Computed values

* interstitial H in the Si2N2O/Si(001) interface region, 0.5 Å into the Si from interface 1, bonded to 1 Si at charge +1, bonded to 1 Si at charge -1: HISS (remark: one site in one model; a metastable level in HSE06; not converged with the cell's size; the same calculation in HSE06 missed its lab check) (0/-1) charge transition level above the Si VBM 0.71 eV